the gas-phase reaction OCHNCO → NHCO + CO by rev-vdW-DF2//PBE0-D3(BJ) (remark: not checked against measurements) => ΔHr(T = 298 K) 29.5 kJ/mol
the gas-phase reaction SiCl(CH3)3 + HOSiH2OSiH2OH → Si(CH3)3(OSiH2OSiH2OH) + HCl, second reactant: a molecular model of a pair of neighbouring silanols; surface modeled: silica by ωB97M-V//ωB97X-D3(BJ) (remark: not checked against measurements) => ΔHr(T = 298 K) -16.6 kJ/mol, reaction free energy ΔG at 100 °C and 1 bar -3.5 kJ/mol, reaction free energy ΔG at 200 °C and 1 bar 0.7 kJ/mol, reaction free energy ΔG at 300 °C and 1 bar 5.0 kJ/mol, reaction free energy ΔG at 400 °C and 1 bar 9.4 kJ/mol
gas-phase reaction Al(CH3O)Cl2 → AlHCl2 + HCHO by r2SCAN-D4//PBE0-D3(BJ) (remark: not checked against measurements) => ΔHr(T = 298 K) 220.8 kJ/mol
gas-phase reaction Ru(dmbd)(CO)2 + cyclo[NHSiH2NHSiH2] → RuH(cyclo[NSiH2NHSiH2])(dmbd)(CO)2, second reactant: a molecular model of a silazane ring of two Si; surface modeled: silicon nitride; dmbd: 2,3-dimethylbutadiene by r2SCAN-D4//ωB97X-D3(BJ) (remark: not checked against measurements; the pair has a much lower bound form, so the molecule may stay on the site instead; a structure keeps a stray imaginary mode) => ΔHr(T = 298 K) -0.5 kJ/mol